amorphous InGaZnO4 (cooled at 270 K/ps), Zn atom (neighbours O at 1.92, 1.94 and 2.03 Å; H at 1.59 Å; nearest metal Zn at 2.82 Å; 1.59 Å from the defect) at interstitial H (charge -1; as H on metal; nearest metals Zn at 1.6 Å, In at 1.8 Å, Zn at 3.0 Å, Ga at 3.2 Å and In at 3.3 Å) by DFT (r2SCAN) (remark: such values missed their lab check; a learned potential made the glass; usually not the lowest form at this charge; includes a lasting rearrangement of the glass) -> zinc-67 quadrupolar coupling C_Q 15.5 MHz, quadrupolar asymmetry parameter η_Q 0.78